| compound | symmetry | case | experiment | theory | result |
|---|---|---|---|---|---|
| Ti2SnO6 | No. 136 | - | - | r2SCAN | theoretical density 5.22 g/cm3; energy above the convex hull of competing phases 39 meV per atom; cohesive energy 6.08 eV/atom |
| TiVSnC | No. 186 | - | - | PBEsol | rigidity modulus 93 GPa; Young's modulus (Y) 232 GPa |
| Ta3SiN2 | No. 194 | (20-21) face | - | r2SCAN | surface energy γ 1.47 J m⁻² |
| Cd2Ge2AsP3 | No. 5 | temperature: 300 | - | r2SCAN+rVV10 | r2SCAN Boltzmann-transport lattice thermal conductivity κ_l along the best-conducting direction at room temperature 10.89 W/m·K; isotopically pure average lattice thermal conductivity at room temperature (r2SCAN, BTE) 10.49 W/m·K; proportion of heat-carrying phonon scattering due to four-phonon interactions in an r2SCAN BTE calculation at room temperature 12.2 %; κ-weighted median phonon MFP (r2SCAN, BTE, 300 K) 290.7 nm; aa component of the lattice thermal conductivity tensor at room temperature (BTE with r2SCAN force constants) 10.19 W/m·K; lattice contribution to the thermal conductivity along b at room temperature (Boltzmann transport, r2SCAN meta-GGA) 9.65 W/m·K |
| PtAl5 | I4/mcm | - | - | r2SCAN | magnetic moment 0.00 μB per atom |
| Sr2NbO4 | No. 139 | (1 0 1) face | - | r2SCAN | WF 2.52 eV |
| h-boron nitride | No. 194 | - | formation enthalpy = -60.2 kcal/mol (hexagonal, 298 K, fluorine combustion calorimetry) | r2SCAN+rVV10 | E_form -1.41 eV/atom |
| rutile-type zirconium oxide | No. 136 | - | ZrO2 (fluorite, Fm-3m): thermal conductivity = 2.1 W/(m K) | Boltzmann equation in r2SCAN | relative coherence contribution to the lattice thermal conductivity at room temperature (BTE, r2SCAN) 1.72 %; max/min LTC anisotropy at room temperature (DFT-r2SCAN + BTE) 1.45; lowest directional κ_L at room temperature (r2SCAN, phonon BTE) 16.18 W/m·K; ⟨Γ/ω⟩ (phonon BTE, r2SCAN, 300 K) 2.06 %; directionally averaged lattice thermal conductivity κ_L at room temperature from the r2SCAN phonon BTE 18.58 W/m·K; isotropically averaged lattice contribution to the thermal conductivity for a crystallite size of 20 nm at room temperature (DFT, r2SCAN) 7.47 W/m·K |